Computed values

MgCdO2 (space group No. 129) was studied in SevenNet-l3i5 (machine-learned potential), where its lowest ω_opt(Γ) (< 0 if imaginary) equals 75.64 cm⁻¹.
Within PET-OMat-S (machine-learned potential), Fe3Co6Ni2Pd4 (space group No. 1) is found to have a lowest ω_opt(Γ) (< 0 if imaginary) of 43.56 cm⁻¹.